DFT results

We ran ωB97M-V/C-PCM//B3LYP-D4 on H3PO4-induced Ti–O bond scission in Ti(OSiH3)2(OH)-OSiH3 (a cluster representing titanium silicate) in water (alternative path (not the lowest found) with the incoming ligand adding to the metal first, 3 extra explicit waters, 1 M etchant) (remark: this method missed its lab check; rough, as a constrained structure stands in for a saddle; the metal has fewer neighbors than in many solids, so may react far more easily than its film; the metal may hold too few waters; ωB97M-V's barriers on metals are below measured ones; forms with a further bridge, which can be much lower, were left out) and found that its Gibbs free energy barrier at 25 °C (largest rise from the reactants or any preceding minimum) is 58.9 kJ mol⁻¹.

We ran r2SCAN on Br impurity at the coincidence interface of (111)-oriented Cu and (0001)-oriented Ru (most stable site, solute coverage 1 per 0.72 nm², surface-cell ratio 13:12, rotation angle 16.1°, Ru strain -2.7% and -2.7%) (remark: an idealized interface, with no sites tried inside the Ru) and found that its minimum Br-Ru distance from the solute is 2.48 Å, its minimum Br-Cu distance from the solute is 2.58 Å, its Bader charge of solute Br is -0.42 e and its V_Voronoi of the Br solute is 13.7 Å^3.